DFT results

Q: What does rev-vdW-DF2 give for an ordered monolayer of the sulfonic acid C6H6O3S (R-SO3H → RSO3* + H*, R = phenyl, H* on a surface anion) on unmodified RuO2 (110) surface (2.55 molecules per nm², 1 per cell) (remark: this kind of calculation missed its lab check; r2SCAN+rVV10's magnetism here may be an artefact; without spin, though the layer may be magnetic)?
A: The SAM thickness (uncoated surface's top atom to molecules' top atom, H atoms excluded) is 4.3 Å.

Q: What does rev-vdW-DF2 give for an ordered monolayer of the phosphonic acid C4H11O3P (R-PO(OH)2 → RPO3* + H2, R = butyl) on bare NiAl(110) (3.46 molecules per nm², 2 per cell) (remark: this kind of calculation missed its lab check; the molecules pull a cation off the surface, and may etch it)?
A: The SAM thickness (uncoated surface's top atom to molecules' top atom, H atoms excluded) is 6.2 Å.

Q: What does rev-vdW-DF2 give for an ordered monolayer of the carboxylic acid C7HF5O2 (R-COOH → RCOO* + H*, R = pentafluorophenyl, H* on a surface anion) on unmodified AlN (10-10) surface (4.32 molecules per nm², 2 per cell) (remark: this kind of calculation missed its lab check)?
A: The SAM thickness (uncoated surface's top atom to molecules' top atom, H atoms excluded) is 7.8 Å.

Task: estimate the rev-vdW-DF2 result for an ordered monolayer of the silanetriol C8H20O3Si (O-H* + R-Si(OH)3 → O-Si(OH)2R* + H2O, R = octyl) on hydroxylated monoclinic HfO2(001), with 7.6 bridging OH per nm² (3.79 molecules per nm², 1 per cell) (remark: this kind of calculation missed its lab check; the silanes aren't cross-linked).
Answer: SAM thickness (uncoated surface's top atom to molecules' top atom, H atoms excluded) 8.4 Å